{"compound": "Al4 Co5 Ge1", "space_group": "P4/mmm, tetragonal", "method": "WC", "calculated band gap Eg [eV]": 0.0}
{"compound": "CaPb2SnTe3S", "space_group": "Pm", "method": "SCAN", "remark": "doubtful: it includes the strain energy of another functional's geometry", "formation energy from the elements [eV per atom]": -0.7}
{"compound": "B4 Ca1 Nb1", "space_group": "P6/mmm, hexagonal", "method": "HSE03", "density of electronic states g(E) within roughly 0.2 eV on either side of the Fermi level [states/eV per atom]": 0.289}
{"compound": "Rh1 Ta1 W2", "space_group": "Fm3̄m, cubic", "method": "BEEF-vdW", "lowest q = 0 optical phonon frequency ν_opt (minus sign if imaginary) [1/cm]": 111.1}
{"compound": "Ga8P4As3Sb", "space_group": "P3m1", "method": "MACE-MPA-0 (machine-learned potential)", "remark": "without LO-TO splitting", "top zone-centre optical mode [1/cm]": 358}
{"compound": "C₈H₁₂N₄", "space_group": "P1̄, triclinic", "system": "uniaxial [001] strain of -1.2%", "method": "SCAN0", "calculated minimum direct band gap [eV]": 5.960}
{"compound": "Co1 Fe2 Mn1 Ni2", "space_group": "P2/m, monoclinic", "method": "BLYP", "density of electronic states g(E) within roughly 0.2 eV on either side of the Fermi level [states/eV per atom]": 1.261, "spin polarization near the Fermi level [%]": 33.19, "highest spin moment of any atom [μ_B]": 2.161}
{"compound": "Sn3GeTe4", "space_group": "P2/c", "system": "+3% uniaxial strain along [001]", "method": "mBJ", "remark": "doubtful: so small a gap may close between the k-points", "calculated band gap Eg [eV]": 0.1}
{"compound": "CV2", "space_group": "P-3m1", "system": "-2% biaxial strain in the (11-20) plane", "observed": "unstrained CV2 (Mo2C type, P-3m1): density 5.75 g/cm³ (x-ray); unstrained CV2 (Mo2C type, pseudohexagonal, P-3m1): a = 2.906, c = 4.597 Å", "method": "r²SCAN", "unit-cell parameter a [Å]": 2.842, "c-axis lattice parameter [Å]": 4.411, "ρ_calc [g/cm^3]": 6.034, "avg. NN distance rNN [Å]": 1.985, "shortest C–neighbor distance in the first coordination shell [Å]": 1.985, "first-shell C bond distance (max.) [Å]": 2.015}
{"compound": "Bi1 Ga1 O2 S1", "space_group": "P4mm, tetragonal", "method": "MACE-MPA-0 (machine-learned potential)", "lowest q = 0 optical phonon frequency ν_opt (minus sign if imaginary) [1/cm]": 98.40}
{"compound": "Co3 Cu5", "space_group": "P4mm, tetragonal", "method": "SevenNet-l3i5 (machine-learned potential)", "Voigt–Reuss–Hill shear modulus [GPa]": 54.80, "Hill Young's modulus EH [GPa]": 149.8, "c11 [GPa]": 217.2, "c12 [GPa]": 181.7, "c13 [GPa]": 162.5, "c33 [GPa]": 237.9}
{"compound": "Au6 Ni1 V1", "space_group": "P4/mmm, tetragonal", "method": "AM05", "net magnetization [μB/atom]": 0.0}
{"compound": "As1 At3 P2 Sr6", "space_group": "C2/m, monoclinic", "method": "r²SCAN", "unit-cell parameter a [Å]": 7.948, "b lattice parameter [Å]": 13.77, "c-axis lattice parameter [Å]": 16.25, "ρ_calc [g/cm^3]": 4.894, "avg. NN distance rNN [Å]": 3.190, "angle between the a and c axes of the conventional cell [deg]": 99.38}
{"compound": "Ba1 Hf2 O6 Pb1", "space_group": "Pmm2, orthorhombic", "method": "r²SCAN", "formation energy from the elements [eV per atom]": -3.3}
{"compound": "Cr1 N7 Ti5 Zr1", "space_group": "R3m, rhombohedral", "method": "LDA", "remark": "doubtful: it includes the strain energy of another functional's geometry", "formation energy from the elements [eV per atom]": -2.2}
{"compound": "Cd1 Pb4 Se5", "space_group": "I4/mmm, tetragonal", "method": "r²SCAN", "direction-averaged hole mass mh (harmonic mean) [m₀]": 0.244, "median ħω of optical transitions [eV]": 2.977}